Relaxed structures from a DFT study of the ligand transfer F* + NbCl5 → Cl* + NbFCl4, which hands Cl to a top La atom (originally bonded to 9 F) on LaF3(0001)

They can include metastable forms and reference structures, such as a clean host or a free molecule. Learned potentials proposed many of the starting structures, and made any amorphous part.

A slab (Cl5F81La27Nb), relaxed in r2SCAN+rVV10 with the first 24 atoms held:
114
Lattice="12.3864 0 0 6.1932 10.727 0 0 0 27.5" pbc="T T F"
F 9.851 0.834 6.003
F 6.738 0.966 6.004
F 1.99 1.778 6.003
F 3.66 4.408 6.004
F 12.938 4.535 6
F 8.18 5.353 6.004
F 9.845 7.982 6
F 6.738 8.114 6.003
F 14.376 8.937 6
F 10.323 3.577 6.57
F 16.513 7.152 6.57
F 10.322 10.725 6.57
F 0 0 7.025
F 6.193 3.575 7.03
F 12.386 7.151 7.018
La 8.314 2.275 7.205
La 4.007 2.389 7.205
La 12.455 2.486 7.204
La 14.505 5.848 7.205
La 10.198 5.968 7.205
La 6.259 6.062 7.205
La 8.312 9.424 7.204
La 16.392 9.543 7.204
La 12.455 9.638 7.205
F 8.255 0.003 8.017
F 2.07 3.576 8.012
F 8.254 7.147 8.014
F 2.275 0.904 8.437
F 5.832 1.146 8.408
F 10.469 1.524 8.418
F 8.484 4.475 8.414
F 12.036 4.733 8.407
F 4.269 5.102 8.404
F 14.65 8.056 8.406
F 5.836 8.302 8.409
F 10.471 8.666 8.4
F 8.093 2.161 9.607
F 12.683 2.395 9.61
F 4.021 2.645 9.613
F 14.304 5.721 9.608
F 6.468 5.92 9.6
F 10.201 6.205 9.605
F 8.119 9.273 9.6
F 12.655 9.522 9.619
F 16.371 9.784 9.601
F 4.109 0.007 10.367
F 10.34 3.565 10.387
F 16.516 7.161 10.35
La 6.173 1.148 10.829
La 10.293 1.212 10.848
La 12.391 4.72 10.84
La 4.103 4.81 10.822
La 8.311 4.774 10.84
La 6.194 8.295 10.825
La 10.282 8.373 10.823
La 14.499 8.365 10.833
F 6.2 10.719 10.848
La 2.094 1.22 10.883
F 12.391 7.157 10.917
F 6.193 3.575 10.967
F 8.247 0.007 11.272
F 2.087 3.581 11.305
F 8.257 7.142 11.259
F 5.902 6.04 12.043
F 4.205 2.079 12.074
F 12.166 2.369 12.073
F 8.469 2.605 12.064
F 10.43 5.678 12.062
F 14.649 6.188 12.065
F 16.643 9.278 12.058
F 12.048 9.609 12.088
F 8.427 9.775 12.063
F 4.065 4.483 13.25
F 12.747 4.753 13.233
F 10.072 8.031 13.223
F 14.278 8.69 13.226
F 10.173 0.894 13.258
F 6.495 1.258 13.253
F 8.07 5.034 13.262
F 6.54 8.341 13.258
F 1.933 1.402 13.424
F 10.349 3.582 13.67
F 16.481 7.169 13.659
F 4.112 0 13.786
La 6.082 6.059 14.448
La 4.183 2.325 14.465
La 8.392 2.418 14.47
La 12.312 2.487 14.513
La 10.276 5.862 14.468
La 14.549 5.969 14.47
La 16.461 9.436 14.472
La 8.361 9.474 14.465
La 12.333 9.633 14.482
F 12.388 7.165 14.591
F 6.222 10.712 14.716
F 6.223 3.604 14.762
F 8.26 0.015 15.046
F 2.116 3.557 14.988
F 8.224 7.121 15.057
F 11.91 4.608 15.641
F 14.859 8.022 15.641
F 10.399 8.811 15.624
F 5.723 0.966 15.665
F 10.345 1.775 15.66
F 8.8 4.414 15.682
F 4.162 5.385 15.659
F 5.598 8.071 15.654
F 2.771 0.763 15.952
Cl 12.956 2.022 17.509
Cl 7.663 9.535 17.606
Cl 3.812 2.838 17.674
Nb 2.603 0.846 18.02
Cl 10.757 10.422 18.336
Cl 2.143 1.067 20.227

A slab (Cl5F81La27Nb), relaxed in r2SCAN+rVV10 with the first 24 atoms held:
114
Lattice="12.3864 0 0 6.1932 10.727 0 0 0 27.5" pbc="T T F"
F 9.851 0.834 6.003
F 6.738 0.966 6.004
F 1.99 1.778 6.003
F 3.66 4.408 6.004
F 12.938 4.535 6
F 8.18 5.353 6.004
F 9.845 7.982 6
F 6.738 8.114 6.003
F 14.376 8.937 6
F 10.323 3.577 6.57
F 16.513 7.152 6.57
F 10.322 10.725 6.57
F 0 0 7.025
F 6.193 3.575 7.03
F 12.386 7.151 7.018
La 8.314 2.275 7.205
La 4.007 2.389 7.205
La 12.455 2.486 7.204
La 14.505 5.848 7.205
La 10.198 5.968 7.205
La 6.259 6.062 7.205
La 8.312 9.424 7.204
La 16.392 9.543 7.204
La 12.455 9.638 7.205
F 14.445 3.582 8.012
F 8.263 7.151 8.01
F 14.451 10.722 8.015
F 2.252 0.902 8.4
F 5.834 1.154 8.414
F 10.479 1.49 8.398
F 8.461 4.482 8.387
F 12.037 4.734 8.403
F 4.277 5.076 8.432
F 14.663 8.056 8.405
F 5.844 8.329 8.411
F 10.459 8.682 8.417
F 8.158 2.122 9.592
F 12.648 2.39 9.611
F 3.928 2.59 9.612
F 14.293 5.755 9.627
F 6.487 6.022 9.603
F 10.213 6.208 9.601
F 8.125 9.314 9.617
F 12.639 9.505 9.61
F 16.38 9.746 9.652
F 10.306 3.576 10.343
F 4.118 0.027 10.448
F 4.153 7.12 10.376
F 6.202 3.584 10.602
F 12.351 0.002 10.811
La 2.074 1.21 10.821
La 6.203 1.165 10.829
La 10.267 1.229 10.815
La 12.364 4.724 10.821
La 8.286 4.8 10.779
La 14.508 8.341 10.834
La 4.096 4.756 10.867
F 12.394 7.145 10.945
La 6.194 8.298 10.852
La 10.289 8.382 10.852
F 14.427 3.609 11.234
F 8.276 7.161 11.223
F 14.443 10.694 11.186
F 10.462 5.66 12.05
F 4.392 2.293 12.089
F 12.036 2.446 12.085
F 8.325 2.683 12.055
F 5.893 5.865 12.092
F 14.723 6.238 12.114
F 12.052 9.551 12.081
F 8.363 9.789 12.097
F 16.653 9.073 12.192
F 9.809 0.787 13.143
F 2.006 1.831 13.135
F 6.652 0.994 13.197
F 8.217 5.23 13.151
F 12.674 4.86 13.304
F 6.668 8.05 13.267
F 10.157 8.051 13.313
F 14.239 8.547 13.301
F 3.869 4.597 13.399
F 4.017 0.103 13.731
F 12.364 0.086 13.83
F 10.278 3.443 13.782
F 6.247 3.506 14.137
F 4.334 7.084 14.293
La 10.301 5.775 14.438
La 8.31 2.254 14.455
La 3.995 2.378 14.489
La 12.422 2.443 14.491
La 6.377 5.896 14.471
La 14.498 6.132 14.486
La 8.227 9.516 14.514
La 12.211 9.661 14.473
La 16.497 9.57 14.566
F 12.318 7.169 14.819
F 14.414 3.761 15.114
F 8.343 7.108 15.169
F 14.363 10.687 15.182
F 1.981 1 15.501
F 10.538 1.303 15.531
F 8.458 4.429 15.518
F 5.698 1.118 15.568
F 11.716 4.423 15.732
F 14.893 8.113 15.724
F 6.111 8.977 15.672
F 10.293 9.149 15.737
F 4.643 4.536 15.915
Cl 5.877 6.541 17.55
Cl 14.997 5.709 17.684
Cl 3.506 2.514 17.762
Cl 6.653 3.348 17.862
Nb 4.657 4.54 17.976
Cl 4.603 4.757 20.228

A slab (Cl5F81La27Nb), relaxed in r2SCAN+rVV10 with the first 24 atoms held:
114
Lattice="12.3864 0 0 6.1932 10.727 0 0 0 27.5" pbc="T T F"
F 9.851 0.834 6.003
F 6.738 0.966 6.004
F 1.99 1.778 6.003
F 3.66 4.408 6.004
F 12.938 4.535 6
F 8.18 5.353 6.004
F 9.845 7.982 6
F 6.738 8.114 6.003
F 14.376 8.937 6
F 10.323 3.577 6.57
F 16.513 7.152 6.57
F 10.322 10.725 6.57
F 0 0 7.025
F 6.193 3.575 7.03
F 12.386 7.151 7.018
La 8.314 2.275 7.205
La 4.007 2.389 7.205
La 12.455 2.486 7.204
La 14.505 5.848 7.205
La 10.198 5.968 7.205
La 6.259 6.062 7.205
La 8.312 9.424 7.204
La 16.392 9.543 7.204
La 12.455 9.638 7.205
F 14.448 3.584 8.009
F 8.265 7.151 8.013
F 14.444 10.719 8.008
F 2.248 0.898 8.394
F 5.844 1.157 8.445
F 10.48 1.497 8.401
F 8.475 4.472 8.426
F 12.021 4.719 8.413
F 4.271 5.099 8.411
F 14.662 8.053 8.4
F 5.853 8.332 8.402
F 10.467 8.677 8.404
F 8.17 2.089 9.608
F 12.647 2.398 9.609
F 3.919 2.612 9.592
F 14.271 5.765 9.611
F 6.486 6.014 9.596
F 10.242 6.207 9.618
F 8.149 9.302 9.628
F 12.647 9.479 9.627
F 16.353 9.755 9.61
F 4.141 0.039 10.396
F 10.287 3.547 10.442
F 4.156 7.14 10.376
F 6.178 3.577 10.594
La 2.089 1.219 10.807
La 10.283 1.182 10.827
La 12.351 4.719 10.849
La 4.088 4.774 10.814
La 6.208 8.289 10.824
La 14.51 8.331 10.823
La 10.3 8.398 10.832
F 6.199 10.709 10.763
La 6.224 1.171 10.874
La 8.267 4.786 10.851
F 12.388 7.158 11.02
F 14.432 3.603 11.217
F 8.3 7.152 11.221
F 14.425 10.683 11.266
F 4.354 2.214 12.06
F 12.092 2.351 12.085
F 8.174 2.624 12.082
F 10.429 5.633 12.09
F 5.933 5.848 12.061
F 14.693 6.2 12.063
F 16.671 9.27 12.084
F 12.039 9.656 12.105
F 8.478 9.842 12.128
F 9.846 0.858 13.156
F 2.032 1.792 13.154
F 6.76 8.106 13.154
F 3.903 4.512 13.261
F 12.737 4.768 13.29
F 8.136 5.097 13.267
F 10.223 8.049 13.278
F 14.234 8.552 13.273
F 6.389 1.154 13.504
F 10.329 3.442 13.725
F 4.246 7.235 13.725
F 4.053 0.067 13.935
F 6.205 10.705 13.994
La 4.013 2.401 14.43
La 8.365 2.34 14.525
La 12.438 2.416 14.497
La 10.311 5.756 14.483
La 6.201 6.066 14.477
La 14.64 6.061 14.456
La 8.279 9.463 14.526
La 12.24 9.503 14.464
La 16.455 9.565 14.501
F 6.172 3.581 14.593
F 12.408 7.096 14.801
F 14.493 3.688 15.141
F 8.318 7.079 15.138
F 14.318 10.648 15.069
F 2.011 0.953 15.535
F 10.566 1.279 15.525
F 5.965 8.448 15.54
F 8.749 4.402 15.653
F 11.785 4.377 15.719
F 4.259 5.427 15.658
F 15.035 8.021 15.702
F 10.331 8.855 15.705
Cl 5.353 0.902 16.594
F 8.092 2.05 16.979
Cl 5.998 3.822 17.984
Cl 13.887 10.281 18.443
Nb 6.938 1.751 18.525
Cl 5.233 1.247 19.966
Cl 8.451 2.518 20.02

A slab (Cl5F81La27Nb), relaxed in r2SCAN+rVV10 with the first 24 atoms held:
114
Lattice="12.3864 0 0 6.1932 10.727 0 0 0 27.5" pbc="T T F"
F 9.851 0.834 6.003
F 6.738 0.966 6.004
F 1.99 1.778 6.003
F 3.66 4.408 6.004
F 12.938 4.535 6
F 8.18 5.353 6.004
F 9.845 7.982 6
F 6.738 8.114 6.003
F 14.376 8.937 6
F 10.323 3.577 6.57
F 16.513 7.152 6.57
F 10.322 10.725 6.57
F 0 0 7.025
F 6.193 3.575 7.03
F 12.386 7.151 7.018
La 8.314 2.275 7.205
La 4.007 2.389 7.205
La 12.455 2.486 7.204
La 14.505 5.848 7.205
La 10.198 5.968 7.205
La 6.259 6.062 7.205
La 8.312 9.424 7.204
La 16.392 9.543 7.204
La 12.455 9.638 7.205
F 8.267 0.001 8.011
F 14.444 3.567 8
F 8.253 7.16 8.007
F 2.28 0.9 8.403
F 5.844 1.178 8.406
F 10.473 1.522 8.412
F 8.449 4.472 8.394
F 12.035 4.733 8.435
F 4.285 5.079 8.424
F 14.662 8.045 8.426
F 5.819 8.3 8.41
F 10.467 8.679 8.415
F 8.144 2.14 9.614
F 12.667 2.35 9.622
F 3.948 2.614 9.614
F 14.345 5.654 9.613
F 6.469 5.986 9.604
F 10.129 6.2 9.579
F 8.076 9.338 9.601
F 12.685 9.583 9.594
F 16.417 9.778 9.628
F 10.329 3.604 10.385
F 16.482 7.119 10.425
F 10.348 10.725 10.397
F 12.383 7.149 10.671
La 2.117 1.185 10.824
La 6.208 1.151 10.822
La 10.288 1.244 10.834
F 6.195 3.576 10.76
La 8.289 4.802 10.799
La 6.158 8.293 10.835
La 10.284 8.352 10.828
La 12.405 4.738 10.868
La 4.077 4.76 10.87
La 14.471 8.362 10.853
F 12.376 0.006 11
F 8.241 7.18 11.22
F 14.427 3.541 11.341
F 14.486 10.724 11.252
F 10.497 5.787 12.022
F 12.141 9.45 12.05
F 8.488 9.753 12.045
F 4.281 2.183 12.077
F 12.052 2.491 12.079
F 8.429 2.666 12.093
F 5.89 5.961 12.081
F 14.458 6.176 12.081
F 16.61 9.179 12.109
F 8.204 5.339 13.147
F 6.706 1.002 13.157
F 10.22 0.883 13.278
F 1.826 1.357 13.254
F 3.789 4.511 13.292
F 10.138 8.087 13.283
F 6.553 8.342 13.27
F 14.31 8.592 13.296
F 12.528 4.812 13.441
F 4.211 0.089 13.651
F 10.228 3.589 13.78
F 4.154 7.026 13.815
F 6.219 3.591 14.111
La 12.221 2.349 14.447
La 10.226 5.906 14.422
La 8.428 9.639 14.443
La 8.284 2.326 14.508
La 4.061 2.375 14.495
La 14.491 5.976 14.521
La 6.295 6.055 14.481
La 16.494 9.337 14.508
La 12.355 9.662 14.457
F 12.34 7.18 14.66
F 6.189 10.683 14.796
F 14.286 3.535 14.91
F 8.324 7.264 15.107
F 14.499 10.658 15.102
F 5.921 1.227 15.539
F 8.376 4.535 15.53
F 2.62 0.884 15.678
F 10.303 1.762 15.711
F 5.679 8.041 15.704
F 14.941 7.974 15.713
F 10.43 9.15 15.675
F 11.517 4.325 15.926
Cl 4.353 4.84 16.28
F 13.518 5.533 16.872
Cl 10.831 6.67 17.48
Cl 13.16 2.629 17.645
Nb 12.074 4.691 17.882
Cl 10.171 3.659 18.631
Cl 12.968 5.302 19.865

A slab (Cl5F81La27Nb), relaxed in r2SCAN+rVV10 with the first 24 atoms held:
114
Lattice="12.3864 0 0 6.1932 10.727 0 0 0 27.5" pbc="T T F"
F 9.851 0.834 6.003
F 6.738 0.966 6.004
F 1.99 1.778 6.003
F 3.66 4.408 6.004
F 12.938 4.535 6
F 8.18 5.353 6.004
F 9.845 7.982 6
F 6.738 8.114 6.003
F 14.376 8.937 6
F 10.323 3.577 6.57
F 16.513 7.152 6.57
F 10.322 10.725 6.57
F 0 0 7.025
F 6.193 3.575 7.03
F 12.386 7.151 7.018
La 8.314 2.275 7.205
La 4.007 2.389 7.205
La 12.455 2.486 7.204
La 14.505 5.848 7.205
La 10.198 5.968 7.205
La 6.259 6.062 7.205
La 8.312 9.424 7.204
La 16.392 9.543 7.204
La 12.455 9.638 7.205
F 8.268 0 8.012
F 2.06 3.569 8.007
F 8.252 7.16 8.01
F 2.282 0.903 8.405
F 5.84 1.175 8.403
F 10.47 1.527 8.416
F 8.449 4.478 8.398
F 12.03 4.731 8.412
F 4.286 5.072 8.421
F 14.659 8.052 8.414
F 5.826 8.303 8.398
F 10.467 8.673 8.438
F 8.135 2.145 9.607
F 12.659 2.353 9.617
F 3.962 2.607 9.629
F 14.341 5.671 9.606
F 6.469 5.989 9.608
F 10.139 6.193 9.593
F 8.071 9.343 9.609
F 12.686 9.589 9.596
F 16.429 9.781 9.622
F 10.315 3.608 10.399
F 16.492 7.128 10.377
F 10.345 10.712 10.41
F 12.401 7.156 10.674
La 2.118 1.194 10.829
La 6.204 1.154 10.819
La 10.288 1.247 10.846
F 6.183 3.584 10.771
La 12.389 4.74 10.833
La 8.282 4.81 10.812
La 6.156 8.3 10.813
La 14.481 8.374 10.828
La 4.077 4.777 10.862
La 10.295 8.341 10.879
F 12.378 0.005 11.004
F 8.293 0 11.23
F 8.235 7.192 11.238
F 14.432 3.553 11.298
F 10.517 5.852 12.047
F 4.283 2.119 12.112
F 12.051 2.472 12.076
F 8.388 2.662 12.079
F 5.879 5.971 12.088
F 14.546 6.227 12.072
F 16.606 9.175 12.092
F 12.135 9.45 12.067
F 8.498 9.768 12.069
F 8.2 5.337 13.149
F 6.728 0.959 13.155
F 10.158 0.888 13.284
F 1.845 1.392 13.265
F 3.74 4.466 13.283
F 12.655 4.796 13.258
F 6.518 8.376 13.256
F 14.32 8.639 13.283
F 10.158 8.146 13.405
F 10.207 3.616 13.701
F 4.21 0.042 13.809
F 4.156 7.001 13.824
F 6.19 3.596 14.095
La 8.302 9.667 14.437
La 8.273 2.337 14.496
La 4.047 2.359 14.521
La 12.203 2.475 14.461
La 10.257 5.875 14.485
La 14.477 5.943 14.472
La 6.312 6.051 14.489
La 16.492 9.325 14.485
La 12.435 9.663 14.48
F 12.364 7.2 14.639
F 12.324 0.011 14.772
F 14.31 3.544 15.018
F 8.314 7.289 15.09
F 14.537 10.661 15.125
F 5.98 1.257 15.518
F 8.339 4.542 15.528
F 11.809 4.509 15.649
F 2.531 0.894 15.693
F 10.287 1.897 15.718
F 14.918 7.922 15.678
F 5.707 8.078 15.684
F 10.32 9.218 15.888
Cl 4.336 4.869 16.281
F 12.399 9.173 17.126
Cl 10.676 6.714 17.46
Nb 10.644 9.07 17.931
Cl 8.321 9.054 17.961
Cl 4.516 0.624 18.208
Cl 11.164 8.61 20.088
